NdBi (Fm-3m), (110) surface, ending in NdBi over NdBi by r2SCAN+rVV10 -> vertical relaxation of surface neodymium (negative towards the centre of the slab) -0.21 Å, vertical relaxation of surface bismuth (negative towards the centre of the slab) 0.17 Å
Ag2 O11 Ta4 (R-3c), point defect Ta_Ag by r2SCAN with HSE06 band edges (remark: further charges may be stable) -> spectral width of the emission at T = 300 K (h⁺ capture, initial q = +3) 0.64 eV
AuInSe2 (P-1) by r2SCAN+rVV10 -> ΔH_f -0.4 eV atom⁻¹
Ag1 Mo6 S8 (R-3) by r2SCAN meta-GGA -> ΔH_f -0.8 eV atom⁻¹